Calculated properties

PBEsol predicts that Ta2Nb2V3N7 [C2/m, monoclinic] ((001) plane strained biaxially by +2.4%, remaining dimensions unchanged) has a DOS within ~0.4 eV of EF of 0.611 states/eV per atom, an elastic strain energy of 21.73 meV/atom and a ⟨σ∥⟩ (tension positive) of 14.07 GPa.